DFT results

1. Zr-Li-Cu compound Zr₄LiCu (Cmmm): MACE-MPA-0 (machine-learned potential) (remark: without LO-TO splitting) ω_max(Γ) 390 cm-1
2. ordered CdGe₀.₅Si₀.₅As₂ (I-4), at 3 GPa: PET-OMat-S (machine-learned potential) (remark: without LO-TO splitting) ω_max(Γ) 381 cm-1
3. HgSnBiAs (mercury tin bismuth arsenide) (I2₁2₁2₁): PBEsol (remark: without LO-TO splitting) ω_max(Γ) 193 cm-1
4. CaPb₂SnTe₄ (calcium lead tin telluride) (P4/mmm), -2.4% biaxial strain in the (001) plane: r²SCAN (remark: without LO-TO splitting) ω_max(Γ) 175 cm-1
5. NaZnSeH (R-3m), +0.75% biaxial strain in the (11-20) plane: r²SCAN (remark: without LO-TO splitting) ω_max(Γ) 1666 cm-1
6. LiNi₂Sb (lithium nickel antimonide) (Fm-3m): HSE06 (remark: without LO-TO splitting) ω_max(Γ) 401 cm-1
7. CeLiGe (cerium lithium germanide) (P6₃/mmc): PET-OMat-S (machine-learned potential) (remark: without LO-TO splitting) ω_max(Γ) 411 cm-1
8. ZnO (zinc oxide) (P6₃mc), +1% biaxial strain in the (11-20) plane: HSE06 (remark: without LO-TO splitting) ω_max(Γ) 573 cm-1
9. Pd-Au-Zn compound Pd₂AuZn₃ (P4/mmm), at 5 GPa: r²SCAN (remark: without LO-TO splitting) ω_max(Γ) 212 cm-1
10. ordered Mg₀.₂Cd₀.₈Se (I-4m2): r²SCAN (remark: without LO-TO splitting) ω_max(Γ) 300 cm-1
11. ordered Hg₀.₇₅Zn₀.₂₅S₀.₂₅Te₀.₇₅ (R3m): r²SCAN (remark: without LO-TO splitting) ω_max(Γ) 268 cm-1
12. MgSc₂GeO₆ (P-3m1), +0.8% biaxial strain in the (0001) plane: PBEsol (remark: without LO-TO splitting) ω_max(Γ) 766 cm-1